First-principles data

Within DFT (r2SCAN), Mg2Sc6C in Fm-3m is found to have an electronic DOS in a window of about ±0.4 eV centered on the Fermi energy of 0.977 states/eV per atom.
AgGaSTe in Cc, #9 was studied in HISS, where its theoretical energy gap equals 2.0 eV.
The (110) surface of CrRh in P4/mmm, #123 (film thickness 11.1 Å) was studied in r2SCAN+rVV10, where its electronic DOS in a window of about ±0.2 eV centered on the Fermi energy equals 1.041 states/eV per atom, its spin polarization around the Fermi energy equals 61.66 % and its largest atomic spin magnetic moment equals 3.722 μ_B.
A Cr atom occupying a Mg lattice site in akimotoite (magnesium metasilicate) in R-3, #148 (1 in every 8 substituted) was studied in mBEEF (remark: doubtful: it includes the strain energy of another functional's geometry), where its energy of substitution equals 3.7 eV.
Within PBEsol+SOC, a (0001) film of MoRu2 (about 13 Å thick, with Co for the outermost Ru) is found to have an electronic DOS in a window of about ±0.2 eV centered on the Fermi energy of 1.131 states/eV per atom, a largest atomic spin magnetic moment of 0.794 μ_B and a largest orbital moment magnitude on any atom of 0.060 μ_B.
Within DFT (r2SCAN), Zr substituting for Nb (site 2 of 3) in Nb5Cr in Cmmm (2.22% Zr) is found to have an a of 4.655 Å, a b-axis lattice constant of 13.55 Å, a lattice constant c of 3.237 Å, a ⟨d⟩ from the doped site to its 14 NNs of 3.048 Å and a change in cell volume per atom of 0.326 %.
The (010) surface of Sc3CoCu2 in Cmmm, #65 (film thickness 20.2 Å) was studied in DFT (r2SCAN), where its electronic DOS in a window of about ±0.2 eV centered on the Fermi energy equals 0.609 states/eV per atom, its spin polarization around the Fermi energy equals 2.66 % and its largest atomic spin magnetic moment equals 1.084 μ_B.
Neutral antisite Cu on the Te sublattice (next to 1 Cu, 1 Hg and 2 In) in CuHgInTe3 in Cm, #8 (relative to the pure elements, supercell of 36 atoms) was studied in rev-vdW-DF2 (remark: doubtful: it includes the strain energy of another functional's geometry), where its E_f equals 2.0 eV.
Within hybrid DFT (HSE06), the neutral Se vacancy (3-fold site) in a sheet of ScSe2 (simulation box of 36 atoms) is found to have an electron affinity (EA) of 4.0 eV.
Within SOGGA, a sheet of Ge6SnSe8 in R-3 (1 layer) is found to have a theoretical energy gap of 0.7 eV.
Within PBEsol+DMFT, the (110) surface of NiCuTe in F-43m, #216 (film thickness 6.1 Å) is found to have a maximum long-time d-shell magnetic moment in the paramagnetic phase of 0.178 μ_B, a largest equal-time local magnetic moment of any d shell of 0.948 μ_B and a ratio of the quasiparticle effective mass to the band mass of 1.407.
Within MACE-MPA-0 (machine-learned potential), ZrFe2OsB2 in Cmmm, #65 is found to have a ΔH_f of -0.5 eV per atom.
The (110) surface of Pt2PdCu3 in P4/mmm, #123 (film thickness 3.9 Å) was studied in DFT (PBEsol), where its workfunction equals 5.4 eV.
Within DFT (r2SCAN), the (110) surface of chalcopyrite GaAlAs2 (film thickness 14.0 Å) is found to have an E_vac − E_VBM of 5.4 eV.
Within r2SCAN+rVV10, CsAcS2 in R3m, #160 is found to have a conduction-band effective mass of 0.59 mₑ.
V2TaMoS8 in Imm2 was studied in DFT-LDA, where its spin polarization around the Fermi energy equals -7.97 % and its largest atomic spin magnetic moment equals 0.662 μ_B.
A S atom occupying a P lattice site in Y2PTe in R3m, #160 (x_S = 25%) was studied in LDA (VWN), where its electronic DOS in a window of about ±0.4 eV centered on the Fermi energy equals 0.427 states/eV per atom.
The (001) surface of LaIrIn4 in Pmma (22.3 Å film) was studied in DFT (PBEsol), where its electronic DOS in a window of about ±0.2 eV centered on the Fermi energy equals 0.331 states/eV per atom.
Within PBEsol+DMFT, the (010) surface of HfZr2TiN2 in Amm2, #38 (film thickness 3.8 Å) is found to have a maximum long-time d-shell magnetic moment in the paramagnetic phase of 0.201 μ_B, a largest equal-time local magnetic moment of any d shell of 1.466 μ_B and a ratio of the quasiparticle effective mass to the band mass of 1.074.
Within BEEF-vdW, neutral antisite Ga on the Sb sublattice in Au7GaSn2Sb2 in I4/mmm, #139 (simulation box of 24 atoms) is found to have an electronic DOS in a window of about ±0.4 eV centered on the Fermi energy of 0.425 states/eV per atom.
A thin (101)-oriented layer of TiHg (thickness ≈ 14 Å, Pd substituted for the outermost Hg) was studied in hybrid DFT (HSE06), where its theoretical energy gap equals 0.0 eV.
Within hybrid DFT (HSE06), a neutral Sn-on-Mn antisite in Mn2Pd4InSn in R-3m (32-atom cell) is found to have an electronic DOS in a window of about ±0.4 eV centered on the Fermi energy of 0.288 states/eV per atom, a spin polarization around the Fermi energy of -11.93 %, a total spin magnetic moment of the cell of 31.24 μ_B and a largest atomic spin magnetic moment of 4.436 μ_B.
A (110) film of Ta4VMo (about 9 Å thick, with Ti for the outermost V) was studied in DFT (r2SCAN), where its electronic DOS in a window of about ±0.2 eV centered on the Fermi energy equals 1.113 states/eV per atom.
Within hybrid DFT (HSE06), the (010) surface of GeO2 (germanium dioxide) in Cc, #9 (film thickness 13.4 Å) (remark: doubtful: the cells may differ in a second way, such as a distortion that only some of them made, so their differences needn't come from the stated change) is found to have an electron affinity (EA) of 4.5 eV.